Calculated properties

compound	case	theory	remark	vertical CTL (-1 → -2) referenced to the VBM of a-ZrO₂ [eV]	reorganisation energy released in charge state -2 after vertical charge transition from -1 [eV]	mass-weighted distortion ΔQ (-1/-2) [amu^½ Å]
oxygen interstitial near the heterointerface of an amorphous ZrO₂ film on amorphous Al₂O₃	interface 1, depth 2.7 Å into a-ZrO₂, CN(Al) = 1 and CN(O) = 1 for charge +2, CN(Al) = 3 for charge -2	HSE06 hybrid DFT	one site in one model; a metastable level; includes a wider rearrangement of the stack; not converged with the cell's size; its depth differs with its charge; this method missed its lab check; includes rebonding	3.54	2.14	12.4